DFT results

Within optB88-vdW//r2SCAN+rVV10, RuO4 adsorbed on a full inhibitor layer of 2,2,6,6-tetramethyl-3,5-heptanedione (enol) (bound by Hthd → C11H19O2* + ½ H2; 1.3 per nm²) on bare Cu(111) slab (1.48 nm² cell) (remark: not checked against measurements; the inhibitors move aside, over an unknown barrier) is found to have an adsorption energy for molecular (undissociated) adsorption, negative if favourable of -3.22 eV. Within r2SCAN+rVV10, the reaction OMe* → O* + CH3* (ligand's decomposition on a metal; following MeOH → OMe* + H) on unpassivated Rh(111) surface (0.99 nm² cell) (remark: not checked against measurements; r2SCAN+rVV10's magnetism here may be an artefact) is found to have a reaction energy, E(products) − E(reactants) of -0.01 eV and a reaction energy for forming the product at the most favorable site found of -0.23 eV.